Computed values

DFT-r2SCAN gives Hg₂Ca (P6/mmm, #191) a spin polarisation of the current, negative for the minority spin of 0.0 %, a lowest plasma frequency of any direction of 4.70 eV, a highest plasma frequency of any direction of 5.71 eV, a resistivity times mean free path of 16.3 10⁻¹⁶ Ω m², a resistivity times mean free path, along the best axis of 14.0 10⁻¹⁶ Ω m² and a resistivity times mean free path, along the worst axis of 17.7 10⁻¹⁶ Ω m².